Task: estimate the LAK on r2SCAN geometries result for a metal with a share of the trapped electrons at interstitial H (charge -1; with two electrons trapped on metals) in amorphous 1:3:6 indium-gallium-zinc oxide (remark: such values missed their lab check; a learned potential made the glass; some sites may ionize in a larger cell; most sites include a lasting rearrangement of the glass; most sites are probably less stable than at charge +1).
Answer: site-averaged magnitude of the ⁶⁷Zn NMR quadrupolar coupling C_Q (29 such Zn sites) 21.1 MHz, smallest magnitude of C_Q = e²qQ/h for ⁶⁷Zn among 29 sites where the species is Zn 7.3 MHz, largest absolute ⁶⁷Zn quadrupole coupling constant C_Q among 29 sites occupied by Zn 42.1 MHz and 1σ scatter of absolute ⁶⁷Zn C_Q values over 29 sites occupied by Zn 7.9 MHz